First-principles data

gas-phase HBr activation by Pt(CH2CHCH2)2 through oxidative addition to yield PtH(CH2CHCH2)2Br
functional: ωB97X-D3(BJ)
first reactant's Hirshfeld charge on platinum: 0.27 e
separation between the Br and H atoms of the second reactant's reacting bond: 1.42 Å
Mayer bond order of the second reactant's reacting bromine–hydrogen bond: 0.99
Hirshfeld atomic charge q(Br) in the second reactant: -0.10 e